Computed values

1. bare AlN(10-10), C atom (bonded to H and 2 C; 3.5 Å above the adsorbate-free surface's top heavy atom) of adsorbed Pt(MeCp)Me3 (with a ligand detached from its metal), coverage 1.08 per nm²: r²SCAN on r²SCAN+rVV10 geometries (remark: partly dissociated, with a bond stretched by over 18%) ground-state Bader charge of C -0.03 e, net Bader charge of the core-ionized carbon atom, core-hole charge included -1.23 e, adsorbate Bader electron gain in the core-hole state (overstates charge transfer) 0.21
2. gas-phase ion-pair formation e⁻ + Ge(Me-amd)2 → Ge(Me-amd)⁺ + Me-amd⁻ + e⁻, Me-amd: N,N'-dimethylacetamidinato: ωB97M-V//ωB97X-D3(BJ) (remark: not checked against measurements) thermodynamic threshold (T = 0 K) 7.00 eV
3. OH⁻-induced splitting of Sn(OH)-OSnOH (SnO model cluster) at its Sn–O bond under aqueous conditions, 3 further explicit waters, etchant at 1 mol/L, hydrolysis: r²SCAN-D4/SMD//B3LYP-D4 (remark: this method missed its lab check; the change with temperature is unreliable; rough, as its top isn't a saddle; the metal has fewer neighbors than in many solids, so may react far more easily than its film; the metal may hold too few waters; ωB97M-V's barriers on metals are below measured ones; forms with a further bridge, which can be much lower, were left out) log10 of the Eyring rate constant per bond (s⁻¹) at 80 °C and 1 M etchant 8.5
4. dissociation of adsorbed Rh(CH2CHCH2)(CO)2 to adsorbed Rh(CO)2 and CH2CHCH2 on the Rh(111) surface with NH preadsorbed at a coverage of 6.0 nm⁻², 1.01 nm² cell: harmonic transition-state theory on RPBE//rev-vdW-DF2 (remark: the layer rearranges into a higher form than its reference, and a lower one may exist; the barrier may be too high, as the path starts above the reactants' lowest state; DFT didn't follow the whole path; may be too fast, as any rise to the separated fragments isn't counted) log₁₀ of the forward rate constant kf (s⁻¹) at 200 °C -5.9, log₁₀ of the forward rate constant kf (s⁻¹) at 300 °C -2.7, log₁₀ of the forward rate constant kf (s⁻¹) at 400 °C -0.5
5. H interstitial near the amorphous Al2O3/amorphous SiO2 interface, 4.3 Å into the amorphous SiO2 from interface 2, bonded to 1 O at charge +1, bonded to 1 Si at charge -1: HSE (remark: one site in one model; its depth differs with its charge; this method missed its lab check; includes rebonding) ΔQ (+1/-1) 8.3 amu^½ Å
6. reaction Al(N(CH3)2)2(CH3)* → Al(N(CH3)2)(CH3)* + N(CH3)2* on Al-terminated Al3Ti(110) precovered with 8.6 C per nm², 1.4 nm² cell: rev-vdW-DF2 (remark: this method puts whole depositions too far uphill; the surface itself rearranges; the layer rearranges into a lower form than its reference; the layer has a lower arrangement that the search missed; may include a further rebuilding of the surface) reaction energy E_rxn, non-interacting separate adsorbates -0.22 eV
7. normally bonded Si-N pair near the polar-face 4H-SiC/nitrided SiO2 interface, 1.6 Å into the amorphous SiO2 from interface 1, the Si face, (0001), of 4H-SiC against nitrided SiO2, total charge 0, reaction: Si-N + H2O → Si-OH + H-N: HISS (remark: one path at one site in one model; may include a change elsewhere in the stack; not checked against measurements) Ea (forward) 1.38 eV, Ea,rev 1.10 eV, energy of reaction (final minus initial state) 0.28 eV
8. β-ZrF4(100) with one added ZrF4 unit, ligand transfer F* + AlCl(CH3)2 → Cl* + AlF(CH3)2, which hands Cl to the added Zr atom (originally bonded to 6 F; already with 1 Cl in place of as many F), 1.54 nm² cell: transition-state theory on r²SCAN+rVV10 (remark: this method missed its lab check on barriers; a lower path may exist; the products lie above the transition state) log10 of the pseudo-first-order rate constant in s⁻¹ per free site, from the gas at 1 Torr and 350 °C 4.2, log10 of the unimolecular rate constant in s⁻¹ at 150 °C, adsorbed state to transition state 1.5, log10 of the unimolecular rate constant in s⁻¹ at 250 °C, adsorbed state to transition state 3.6, log10 of the unimolecular rate constant in s⁻¹ at 350 °C, adsorbed state to transition state 5.1
9. tungsten carbide (WC) (space group P-6m2, no. 187), isolated 0.71 nm thick (0001) slab, 5 atomic layers, both faces W-terminated, with 6.8 Cl atoms/nm² adsorbed in an ordered layer on the top face, 300 K, current along [11-20]: PBEsol on rescaled r²SCAN geometries (remark: not checked against measurements; the adsorbed atoms are so close that they probably repel and overlap) G_ball/W 5.42 G₀/nm, area-normalized ballistic conductance 0.594 ×10¹⁵ S/m², ballistic conductance per unit area relative to bulk 1.96, σ/σ_bulk in the constant relaxation time approximation with τ = τ_bulk 1.33, ballistic conductance normalized to the clean-film value in the same crystallographic direction 0.941
10. fluorinated monoclinic HfO2(-111) surface (18.3 F/nm²), Hf atom (bonded to 4 N, and to F of the surface) of intact adsorbed Hf(NEtMe)4, coverage 0.76 per nm²: PBEsol ΔSCF on r²SCAN+rVV10 geometries (remark: its lab check passed, but had no case like this; the surface is metastable, as it has a lower form; its calibration, in a metal, may not carry over; a bond of the surface opens; less sure for a transition metal in a compound) Hf 4f7/2 BE (vs. E_vac of the adsorbate-free surface, one-point calibration to experiment) 21.26 eV
11. YAG (Y3Al5O12) (space group Ia-3d), interstitial Au: HSE (remark: a lower state may be missing; this method missed its lab check) highest stable charge state 3 e, lowest value of q among the stable charge states -1 e
12. reaction [Sc(SO4)(H2O)5]⁺ + SO4²⁻ = [Sc(SO4)2(H2O)4]⁻ + H2O in water, ligand, in any protonation state: sulfate: PBE0-D3(BJ)/SMD//B3LYP-D4 with no outer waters (remark: the same calculation in ωB97M-V/SMD missed its lab check; the method's mean absolute error on like measurements is 10.0 log units) base-10 logarithm of the binding constant K at 25 °C 12.6